First-principles data

Task: estimate the HSEsol result for the (11-20) facet of TlKI2 (No. 166) (9.8 Å film).
Answer: calculated VBM–CBM gap 3.77 eV

Task: estimate the HSE06 result for Ca5SrSSe3Te2 (No. 8).
Answer: mixing energy relative to Ca6SSe3Te2 and Sr6SSe3Te2 in the C2/m structure 12.59 meV atom⁻¹